First-principles data

We ran r2SCAN+U on CuO6W2 (Immm, #71) and found that its net spin moment is 0.11 μB per atom.